Compound	Space group	Functional	Result
Ti-Pd-Au compound Ti₂Pd₂Au	Cmcm, No. 63	DFT-r2SCAN	average atomic basin volume of titanium from Bader analysis 9.9 Å3; average atomic basin volume of palladium from Bader analysis 18.2 Å3; average atomic basin volume of gold from Bader analysis 23.2 Å3
La-Sc compound LaSc₂	P3̄m1, No. 164	DFT-r2SCAN	average atomic basin volume of lanthanum from Bader analysis 35.3 Å3; average atomic basin volume of scandium from Bader analysis 23.1 Å3
CaMg₅(CO₃)(PO₄)₃(OH)	P1̄, No. 2	r2SCAN+rVV10	average atomic basin volume of calcium from Bader analysis 11.9 Å3; average atomic basin volume of magnesium from Bader analysis 4.7 Å3; average atomic basin volume of hydrogen from Bader analysis 2.1 Å3; average atomic basin volume of carbon from Bader analysis 3.0 Å3; average atomic basin volume of phosphorus from Bader analysis 2.7 Å3; average atomic basin volume of oxygen from Bader analysis 14.7 Å3
CaRh2Si	P63/mmc	DFT-r2SCAN	average atomic basin volume of calcium from Bader analysis 12.9 Å3; average atomic basin volume of rhodium from Bader analysis 20.7 Å3; average atomic basin volume of silicon from Bader analysis 12.4 Å3
BaFe(PO₄)(OH)	P2₁2₁2₁, No. 19	r2SCAN+U	average atomic basin volume of barium from Bader analysis 23.2 Å3; average atomic basin volume of iron from Bader analysis 10.9 Å3; average atomic basin volume of hydrogen from Bader analysis 1.8 Å3; average atomic basin volume of phosphorus from Bader analysis 2.8 Å3; average atomic basin volume of oxygen from Bader analysis 14.5 Å3
barium manganese chromium oxide (BaMnCr₂O₈)	P3̄m1, No. 164	r2SCAN+U	average atomic basin volume of barium from Bader analysis 24.1 Å3; average atomic basin volume of manganese from Bader analysis 9.4 Å3; average atomic basin volume of chromium from Bader analysis 7.3 Å3; average atomic basin volume of oxygen from Bader analysis 16.9 Å3
Ba-Ca-Zn compound BaCaZn₃	Cmcm, No. 63	DFT-r2SCAN	average atomic basin volume of barium from Bader analysis 29.0 Å3; average atomic basin volume of calcium from Bader analysis 17.8 Å3; average atomic basin volume of zinc from Bader analysis 30.4 Å3
Y₈P₃Se₄S	R3̄m, No. 166	DFT-r2SCAN	average atomic basin volume of yttrium from Bader analysis 15.6 Å3; average atomic basin volume of phosphorus from Bader analysis 30.4 Å3; average atomic basin volume of selenium from Bader analysis 32.1 Å3; average atomic basin volume of sulfur from Bader analysis 27.9 Å3
cobalt zirconium silicide (Co₂ZrSi)	Cmcm, No. 63	DFT-r2SCAN	average atomic basin volume of cobalt from Bader analysis 14.2 Å3; average atomic basin volume of zirconium from Bader analysis 13.2 Å3; average atomic basin volume of silicon from Bader analysis 13.7 Å3
Sc(NH3)(NH2)F2	P21/c	r2SCAN+rVV10	average atomic basin volume of scandium from Bader analysis 8.6 Å3; average atomic basin volume of nitrogen from Bader analysis 16.4 Å3; average atomic basin volume of hydrogen from Bader analysis 3.4 Å3; average atomic basin volume of fluorine from Bader analysis 15.0 Å3
SrMgCuSn2	I-4m2	DFT-r2SCAN	average atomic basin volume of strontium from Bader analysis 20.8 Å3; average atomic basin volume of magnesium from Bader analysis 7.2 Å3; average atomic basin volume of copper from Bader analysis 21.0 Å3; average atomic basin volume of tin from Bader analysis 38.0 Å3
Yb-Pt-Sn compound YbPtSn	P6̄2m, No. 189	DFT-r2SCAN	average atomic basin volume of ytterbium from Bader analysis 15.6 Å3; average atomic basin volume of platinum from Bader analysis 26.6 Å3; average atomic basin volume of tin from Bader analysis 22.4 Å3